{"formula": "Ge-I", "case": "fluorine interstitial defect (F_i), at the measured lattice, charge +1, C2 symmetry, local vibrational mode: the only one, an asymmetric Ge-F-Ge stretch", "xc": "RPBE", "ω_harm (64-site cell, 1 k-point) [cm-1]": 456}
{"formula": "an antiparallel bilayer of ZrSe2 in AbC AcB stacking", "case": "at +4% biaxial strain, sites lettered from the bottom, anions in capitals", "xc": "rev-vdW-DF2 with spin-orbit coupling", "remark": "not checked against measurements", "V_top − V_bottom (mean electrostatic potential at each layer's atoms) [mV]": 38.6}
{"formula": "the gas-phase reaction Ru(EtCp)Me(CO)2 + NH3 → RuMe(NH2)(CO)2 + EtCpH", "xc": "CCSD(T)//PBE0-D3(BJ)", "remark": "not checked against measurements", "ΔH_rxn at 298 K [kJ/mol]": 223.6}
{"formula": "amorphous Si28B6P4O75 (BPSG, 3 B : 2 P : 14 Si)", "case": "one CO molecule, energetically preferred site in one glass model, centered 3.03 Å from the nearest atom of the unperturbed network, closest approach O–O at 2.83 Å", "xc": "PBE0-D3(BJ) on r²SCAN+rVV10 geometries", "remark": "not checked against measurements; the glass is a bond-switching model", "incorporation energy E_inc (free-gas reference, negative means bound) [eV]": -0.27}
{"formula": "non-crystalline In-Ga oxide of metal composition In:Ga = 1:1", "case": "O atom (neighbours Ga at 1.83 Å (which has 3 O), In at 2.35 Å (7 O), In at 2.38 Å (7 O), In at 2.45 Å (6 O); 2.94 Å from the defect) at an O vacancy (charge +1; the missing O was bonded to 1 In and 2 Ga; nearest metals Ga at 1.7 Å, Ga at 1.8 Å, In at 2.5 Å, In at 3.5 Å and In at 3.8 Å)", "xc": "HSE06 on r²SCAN geometries", "remark": "a learned potential made the glass; this form is never the stable one in HSE06", "s-like net spin within the atom's PAW radius [electrons]": 0.005, "p spin population ρp inside the atom's PAW sphere [electrons]": 0.112}
{"formula": "surface dissociation step Ti(NH3)Br3* + * → Ti(NH2)Br3* + H* on N/Ti-terminated TiN(100)", "xc": "rev-vdW-DF2", "N–H distance in the transition state, breaking bond [Å]": 1.37, "TS imaginary mode frequency with a frozen slab (absolute value) [cm-1]": 1421, "q_ads(TS), net Bader charge [e]": -0.41, "ZPE correction to the forward barrier [eV]": -0.13}
{"formula": "amorphous Ga-Zn oxide (Ga:Zn = 1:5)", "case": "Zn atom (neighbours O at 1.91, 1.93 and 1.93 Å; nearest metal Zn at 2.95 Å; 1.92 Å from the defect) at an O vacancy (charge +1; the missing O was bonded to 4 Zn; nearest metals Zn at 1.7 Å, Zn at 1.9 Å, Zn at 2.1 Å, Zn at 2.5 Å and Zn at 3.4 Å)", "xc": "HSE06 on r²SCAN geometries", "remark": "a learned potential made the glass; this form is never the stable one in HSE06", "s-like net spin within the atom's PAW radius [electrons]": 0.008, "p spin population ρp inside the atom's PAW sphere [electrons]": 0.018, "d-orbital spin population in the atom's PAW sphere [electrons]": 0.007}
{"formula": "acac(ads) + N2H4(ads) → Hacac(ads) + NH2NH(ads) on Cu(111)", "case": "Hacac: acetylacetone (enol), acac: acetylacetonate", "xc": "harmonic transition-state theory on RPBE//rev-vdW-DF2", "log10 of the reverse rate constant in s⁻¹ at 300 °C, per site at unit coverages": 9.5}
{"formula": "the reaction Ru(chd)(CO)3* + O* → Ru(cyclo[CH2CHCHCHCHCH])(CO)3* + OH* on Ru(0001)", "case": "chd: 1,3-cyclohexadiene", "xc": "harmonic transition-state theory on RPBE//rev-vdW-DF2", "log10 of the forward reaction rate per site in s⁻¹ at unit coverages and 200 °C": -6.4, "log10 of the forward reaction rate per site in s⁻¹ at unit coverages and 300 °C": -3.0, "log10 of the forward reaction rate per site in s⁻¹ at unit coverages and 400 °C": -0.7, "log10 of the reverse rate constant in s⁻¹ at 300 °C, per site at unit coverages": 1.0}
{"formula": "reduced-density amorphous InGaZnO4 (ρ = 5.53 g cm⁻³)", "case": "O atom (neighbours Ga at 1.84 Å (which has 4 O), Ga at 1.88 Å (4 O), Zn at 1.99 Å (4 O); 2.56 Å from the defect) at an O vacancy holding one H (charge +1; as H on metal; the missing O was bonded to 1 In, 1 Ga and 1 Zn; nearest metals Zn at 1.9 Å, In at 2.1 Å, Ga at 2.7 Å, Zn at 3.4 Å and Zn at 3.4 Å)", "xc": "LAK ΔSCF on r²SCAN geometries", "remark": "not checked against measurements; a learned potential made the glass; includes a lasting rearrangement of the glass; without the cell's charged background, about 0.2 eV higher per unit of positive charge", "O 1s XPS binding energy shift vs. the mean over O atoms in the defect-free film [eV]": 1.12}
{"formula": "monoclinic HfO2", "sg": "P21/c", "case": "carbon replacing oxygen complexed with nitrogen replacing oxygen (CO–NO), charge +2, spin 1/2, on the O site with 3 Hf at a mean 2.08 Å and the O site with 3 Hf at a mean 2.08 Å, about C1 symmetry, nucleus: Hf with 6 O at 2.03 to 2.21 Å and 1 N at 2.37 Å, 3.5 Å from the atom with the most spin", "xc": "DD-PBE0 on HSE06 geometries", "local spin population from Voronoi analysis [electrons]": 0.018}
{"formula": "H-terminated Si(111) (one H per surface Si atom)", "case": "etch step (*Si)GeCl3 + HCl(g) → *SiH + GeCl4(g) (HCl breaking the last Ge-Si back bond), in-plane cell area of 1.15 nm²", "xc": "rev-vdW-DF2//r²SCAN+rVV10", "remark": "r2SCAN+rVV10 missed its lab check on barriers", "barrier height ΔE‡ above the adsorbed pre-reaction complex [eV]": 2.28, "saddle-point energy relative to the separated-reactant asymptote [eV]": 2.04, "activation energy of the reverse reaction starting from the adsorbed products [eV]": 2.05, "ΔE_overall (maximum of later-state minus earlier-state energy, incl. desorption) [eV]": 2.28}
{"formula": "formation of CH3* and CN* from CH3NC* on the Mo/N-terminated (001) facet of β-phase Mo2N", "xc": "harmonic transition-state theory on r²SCAN+rVV10//rev-vdW-DF2", "remark": "the same calculation in rev-vdW-DF2 missed its lab check on barriers", "200 °C forward rate constant, log10(k/s⁻¹)": -0.1, "300 °C forward rate constant, log10(k/s⁻¹)": 2.2, "400 °C forward rate constant, log10(k/s⁻¹)": 3.9, "log10 of the reverse rate constant in s⁻¹ at 300 °C, per site at unit coverages": -2.6}
{"formula": "amorphous oxide with a metal composition of In:Ga:Zn = 3:2:1", "case": "O vacancy (charge +1; the missing O was bonded to 1 In and 2 Ga; nearest metals Ga at 1.8 Å, Ga at 2.1 Å, In at 2.6 Å, Ga at 3.3 Å and Zn at 3.6 Å)", "xc": "r²SCAN", "remark": "not checked against measurements; a learned potential made the glass; it may ionize in a larger cell; this form is never the stable one in HSE06", "standard deviation of the complete electron paramagnetic resonance line shape from hyperfine coupling to indium, gallium and hydrogen nuclei [mT]": 71.5, "root-mean-square width of the entire electron spin resonance spectrum arising from indium, gallium and hydrogen hyperfine interactions (neglecting the nucleus that broadens it most) [mT]": 29.4, "spin participation ratio (as a fraction of a cell of about 170 atoms)": 0.047}
{"formula": "cubic Y2O3", "case": "oxygen self-interstitial (O_i), charge -1, spin 1/2, about C1 symmetry, nucleus: O with 4 Y at 2.26 to 2.46 Å and 1 O at 2.29 Å, part of the defect and with the most spin", "xc": "DD-PBE0 on HSE06 geometries", "remark": "this charge is never the stable one", "isotropic part of the ¹⁷O hyperfine tensor [MHz]": -46.1, "axial component of the ¹⁷O hyperfine tensor, (A∥ − A_iso)/2 [MHz]": -105, "CQ(¹⁷O) [MHz]": -12.9, "local spin population from Voronoi analysis [electrons]": 0.679}
{"formula": "TaAs", "sg": "I41md", "case": "free-standing 1.76 nm thick (001) film, 12 atomic layers, unlike faces with the top one Ta-terminated", "xc": "RPBE on rescaled r²SCAN geometries", "maximum atomic magnetic moment [μB]": 0.70, "algebraically smallest magnetic moment on any atom (largest moment defined as positive) [μB]": -0.01, "Σμ_i over all atoms in the 12-atom cell [μB]": 0.74}
{"formula": "amorphous In-Ga-Zn oxide (In:Ga:Zn = 4:2:3)", "case": "O atom (bonded to 2 In and 1 Zn; 3.95 Å from the defect) at an O vacancy holding one H (charge +1; as H on metal; the missing O was bonded to 1 In, 1 Ga and 2 Zn; nearest metals Ga at 1.7 Å, Zn at 2.1 Å, In at 2.5 Å, Zn at 2.8 Å and Zn at 3.5 Å)", "xc": "r²SCAN", "remark": "not checked against measurements; a learned potential made the glass; without the cell's charged background, about 0.2 eV higher per unit of positive charge; with the core hole its sign may differ", "initial-state O 1s binding energy relative to the average for oxygen in the defect-free film [eV]": -0.29, "O 1s BE shift (initial state only, same atom, defective minus pristine) [eV]": -0.01}
{"formula": "wurtzite AlN with B on 8.33% of the cation sites", "case": "(0001) film at -2% biaxial strain, one quasi-random Al44B4N48 cell, uniform polarization reversal through the layered hexagonal structure", "xc": "r²SCAN+rVV10", "remark": "this method missed its lab check; real films switch at far lower fields", "forward intrinsic coercive field (maximum-slope estimate from the switching path) [MV/cm]": 46.0, "ideal coercive field from the steepest point of the switching energy profile, backward [MV/cm]": 46.2}
{"formula": "a single Co adatom on bare MgO(100)", "xc": "rev-vdW-DF2", "remark": "the same calculation in r2SCAN+rVV10 missed its lab check on metal adatoms", "energy change on adsorbing an isolated atom on the surface (negative if bound) [eV]": -1.316}
{"formula": "a-SiO2 (4.1 OH/nm²)", "case": "reaction O-H* + AlMe3 → O-AlMe2* + CH4 (AlMe3 = trimethylaluminium) at a full inhibitor layer of acetic acid (bound by AcOH + OH* → C2H3O2* + H2O; 3.4 per nm²), at a gas pressure of 10 Pa, in a 1.45 nm² simulation cell", "xc": "transition-state theory on r²SCAN+rVV10", "remark": "not checked against measurements; one patch of a glass that a learned potential made; the slab has a lower form; with estimated vibrations", "log10[k_des(product) (s⁻¹)] at 250 °C": 12.3, "log10 of the reactive uptake coefficient at 250 °C": -3.9}
{"formula": "Sr2TiO4:Ca (Ruddlesden-Popper structure, 4 Ca in place of Sr per 4 f.u.)", "case": "lowest arrangement found, stress-free, space group P-421m, the ideal Ruddlesden-Popper cell's axes a ≤ b", "xc": "LDA", "remark": "the same calculation in r2SCAN+rVV10 missed its lab check", "a-axis soft-mode frequency [cm-1]": 169, "frequency of the soft mode polarized along b [cm-1]": 169, "frequency of the soft mode polarized along c [cm-1]": 190, "fraction of the a-axis ionic permittivity due to the soft mode": 0.60, "soft-mode fraction of the ionic dielectric tensor component ε_ion,bb": 0.60, "relative weight of the soft mode in the phonon part of the permittivity (E ∥ c)": 0.12}
{"formula": "a 6-atom Sn cluster on monolayer MoS2", "case": "lowest form found, unreacted with the surface", "xc": "rev-vdW-DF2", "remark": "the same calculation in r2SCAN+rVV10 missed its lab check; the program warned about an electronic state", "average binding energy per atom of the supported cluster, free-atom reference (positive = bound) [eV]": 2.78}
{"formula": "β-Si3N4(0001) with 6.0 OH and 6.0 NH per nm²", "case": "reaction O-H* + HfI4 → O-HfI3* + HI, 1.50 nm² cell", "xc": "r²SCAN+rVV10", "remark": "the slab has a lower form", "H–I separation at the saddle point for the bond that forms [Å]": 1.76, "Hf–O separation at the saddle point for the bond that forms [Å]": 2.01, "dTS(O–H) of the bond cleaved in the reaction [Å]": 1.47, "dTS(Hf–I) of the bond cleaved in the reaction [Å]": 3.20, "lower bound for the imaginary normal-mode frequency of the first-order saddle point [cm-1]": 462, "ZPE contribution to the energy of the transition state measured from the separated reactants [eV]": -0.17}
{"formula": "otherwise H-covered 4H-SiC(000-1)", "case": "reaction C2H2(g) → C2H2* (addition to dangling bonds; one C atom bonds to the bare site) at a bare C atom, a neighbouring C bears H, 0.98 nm² cell", "xc": "transition-state theory on HSE06-D3(BJ)//r²SCAN+rVV10 with a ωB97M-V cluster correction", "remark": "r2SCAN+rVV10 missed its lab check on barriers", "log10 of the reaction rate per free site in s⁻¹ from the gas at 1 Torr and 1100 °C": 3.6, "log10 of the reaction rate per free site in s⁻¹ from the gas at 1 Torr and 1350 °C": 3.7, "log10 of the reaction rate per free site in s⁻¹ from the gas at 1 Torr and 1600 °C": 3.8}
{"formula": "reaction [Cu(NH2OH)(H2O)5]²⁺ ⇌ [Cu(NH2OH)(OH)(H2O)3]⁺ + H2O + H⁺ in aqueous solution", "case": "ligand, in any protonation state: hydroxylamine", "xc": "r²SCAN-D4/SMD//B3LYP-D4 with no outer waters and a literature proton hydration energy", "remark": "the same calculation in ωB97M-V/SMD missed its lab check; the method's mean absolute error on like measurements is 4.0 log units", "acid ionization constant (pK_a) at 25 °C": 2.5}
{"formula": "sublimation In2(mmp)2(Me)4(s) → In2(mmp)2(Me)4(g)", "case": "molecular crystal, sp. gr. P21/c, Z(primitive) = 2", "xc": "r²SCAN-D4//rev-vdW-DF2", "remark": "the same calculation in rev-vdW-DF2 missed its lab check on differences between like compounds", "vibrationless sublimation energy Δ_subE at 0 K [kJ/mol]": 110.2, "approximate solid-to-gas enthalpy change at 298 K (static energy change − 2RT) [kJ/mol]": 105.3, "D4 dispersion contribution to the static sublimation energy [kJ/mol]": 73.1}
{"formula": "zinc-blende GaAs", "sg": "F-43m", "case": "oxygen replacing arsenic complexed with a vacancy on the gallium sublattice (OAs–VGa), ground-state configuration in each charge state", "xc": "HSE06", "lowest principal elastic dipole moment at charge 0 (positive sign: defect expands the lattice) [eV]": -18.4, "median of the three elastic dipole tensor eigenvalues for the defect with charge 0 (positive when the crystal tends to expand) [eV]": -18.4, "maximum eigenvalue of the elastic dipole tensor Pij for q = 0 (positive = expansive) [eV]": -1.6}
{"formula": "the aqueous cleavage of the Si-O bond of Si(OH)3-OH by HF with acetic acid", "case": "3 further explicit waters, etchant at 1 mol/L, its parts already together, associative path", "xc": "PBE0-D3(BJ)/SMD//B3LYP-D4", "remark": "this method missed its lab check", "G_rel of the product complex (25 °C, reference: infinitely separated reactants) [kJ/mol]": -8.0}
{"formula": "an O vacancy near the interface of amorphous HfO2 on amorphous InGaZn4O7", "case": "0.2 Å into the amorphous HfO2 from interface 1, total charge 0, reaction: the O vacancy + H2 → 2 H on its cations", "xc": "r²SCAN+rVV10", "remark": "one path at one site in one model; more than one step, with one saddle converged; not checked against measurements", "transition-state energy, ETS, with the bare neutral site and H2 in the gas phase as the energy zero [eV]": 0.77}
{"formula": "Ca3Hf2O7 in the Ruddlesden-Popper structure", "case": "sp. gr. Cmc21, zero external stress, indexed on the ideal Ruddlesden-Popper cell, b ≥ a", "xc": "LDA", "remark": "not checked against measurements", "mean bridging-anion bond angle between neighbouring octahedra [°]": 145.8, "largest deviation of α, β or γ from 90° [°]": 1.8}
{"formula": "gas-phase reaction InF3 + NH3 → InF2(NH2) + HF", "xc": "ωB97M-V//PBE0-D3(BJ)", "remark": "not checked against measurements", "ΔH_rxn at 298 K [kJ/mol]": 25.0, "reaction Gibbs energy, ΔrG, at T = 298 K and p = 1 bar [kJ/mol]": 23, "reaction Gibbs energy, ΔrG, at T = 500 K and p = 1 bar [kJ/mol]": 21, "reaction Gibbs energy, ΔrG, at T = 700 K and p = 1 bar [kJ/mol]": 18}
{"formula": "amorphous oxide with a metal composition of In:Ga:Zn = 2:2:1", "case": "O atom (bonded to 1 In and 2 Ga; 2.54 Å from the defect) at interstitial H (charge -1; as H on metal; nearest metals Ga at 1.6 Å, In at 1.9 Å, Ga at 2.7 Å, Zn at 3.1 Å and Ga at 3.2 Å)", "xc": "HSE06 on r²SCAN geometries", "remark": "such values missed their lab check; a learned potential made the glass; usually not the lowest form at this charge", "electric quadrupole coupling constant C_Q of the O-17 nucleus [MHz]": 5.24}